crystal, symmetry, case, functional, remark, highest phonon wavenumber at q = 0 (without LO–TO splitting) [1/cm]
Rb2Pd3Se4, Fmmm, at the lattice parameters of Cs2Pd3Se4, HSE06, without LO-TO splitting, 248
K2HfBr6, C2/m, -, PBEsol, without LO-TO splitting, 200